{"compound": "Cr3Co", "space_group": "Pm-3n", "method": "PBEsol+DMFT", "largest local d moment surviving at long times in the paramagnet [μ_B]": 0.357, "largest instantaneous d-shell magnetic moment [μ_B]": 1.992, "quasiparticle mass enhancement": 1.469}
{"compound": "Ir2Ni", "space_group": "C2/m", "method": "PBEsol+DMFT", "largest local d moment surviving at long times in the paramagnet [μ_B]": 0.188, "largest instantaneous d-shell magnetic moment [μ_B]": 1.069, "quasiparticle mass enhancement": 1.244}
{"compound": "tetragonal NiCo2Ge2", "space_group": "P4/mbm", "method": "PBEsol+DMFT", "largest local d moment surviving at long times in the paramagnet [μ_B]": 0.153, "largest instantaneous d-shell magnetic moment [μ_B]": 1.359, "quasiparticle mass enhancement": 1.485}
{"compound": "tetragonal Sc4CoCu3", "space_group": "P4/mmm", "system": "biaxial ε∥ = -2.4%, (001) plane", "method": "PBEsol+DMFT", "largest local d moment surviving at long times in the paramagnet [μ_B]": 0.259, "largest instantaneous d-shell magnetic moment [μ_B]": 1.411, "quasiparticle mass enhancement": 1.171}
{"compound": "NiWSe4", "space_group": "P2/c", "system": "-0.75% uniaxial strain along [100]", "method": "PBEsol+DMFT", "largest local d moment surviving at long times in the paramagnet [μ_B]": 0.196, "largest instantaneous d-shell magnetic moment [μ_B]": 1.083, "quasiparticle mass enhancement": 1.174}
{"compound": "NaBaCoH6", "space_group": "F-43m", "system": "+3.38% shear strain between [110] and [001]", "method": "PBEsol+DMFT", "largest local d moment surviving at long times in the paramagnet [μ_B]": 0.036, "largest instantaneous d-shell magnetic moment [μ_B]": 1.187}
{"compound": "tetragonal scandium niobate (ScNbO4)", "space_group": "P-4m2", "system": "constrained to the YNbO4 lattice", "method": "PBEsol+DMFT", "largest local d moment surviving at long times in the paramagnet [μ_B]": 0.000, "largest instantaneous d-shell magnetic moment [μ_B]": 1.344}
{"compound": "monoclinic Co2Pd3Ni3", "space_group": "Pm", "method": "PBEsol+DMFT", "largest local d moment surviving at long times in the paramagnet [μ_B]": 1.761, "largest instantaneous d-shell magnetic moment [μ_B]": 1.937}
{"compound": "tetragonal Co4Ga", "space_group": "I4/m", "system": "ε_biax = -3.6% in the (001) plane, all other strains zero", "method": "PBEsol+DMFT", "largest local d moment surviving at long times in the paramagnet [μ_B]": 0.424, "largest instantaneous d-shell magnetic moment [μ_B]": 1.480, "quasiparticle mass enhancement": 1.741}
{"compound": "monoclinic Cd4Cu2S5O", "space_group": "C2/m", "method": "PBEsol+DMFT", "largest local d moment surviving at long times in the paramagnet [μ_B]": 0.023, "largest instantaneous d-shell magnetic moment [μ_B]": 0.549, "quasiparticle mass enhancement": 1.032}
{"compound": "NiAgAl3", "space_group": "Cm", "system": "on the lattice of NiAgIr3", "method": "PBEsol+DMFT", "largest local d moment surviving at long times in the paramagnet [μ_B]": 0.050, "largest instantaneous d-shell magnetic moment [μ_B]": 0.943, "quasiparticle mass enhancement": 1.080}
{"compound": "triclinic CoNiPt2", "space_group": "P-1", "method": "PBEsol+DMFT", "largest local d moment surviving at long times in the paramagnet [μ_B]": 1.408, "largest instantaneous d-shell magnetic moment [μ_B]": 1.841, "quasiparticle mass enhancement": 2.553}